Simulation summary

With r2SCAN, we obtain for CaPb2Hf3O9 (Cmmm) (at 4.5 GPa) an a-axis length of 5.768 Å, a lattice constant b of 17.26 Å, a lattice parameter c of 4.060 Å, a calculated density of 9.319 g/cm³, an average nearest-neighbour interatomic distance of 2.168 Å and a d$_{min}$(Hf–first shell) of 2.024 Å.

Calculations on rhombohedral Fe$_{3}$Ni$_{2}$ (R$\bar{3}$m, no. 166) with MACE-MPA-0 (machine-learned potential) yield an atomic volume of 12 Å3/atom.

Calculations on In5GaN2As4 (Cm) with r2SCAN yield an a-axis length of 20.87 Å, a lattice constant b of 3.966 Å, a lattice parameter c of 7.015 Å, a calculated density of 5.895 g/cm³, an average nearest-neighbour interatomic distance of 2.329 Å and a β (conventional cell) of 109.5 °.

With PBEsol, we obtain for monoclinic RuPd$_{3}$Ge$_{4}$ (Pm, no. 6) (+3% biaxial strain in the (001) plane) a DOS within ~0.2 eV of E$_{F}$ of 0.416 states/eV per atom, a strain energy of 17.41 meV per atom and a direction-averaged in-plane stress σ$_{ip}$ (positive for tension) of 5.777 GPa.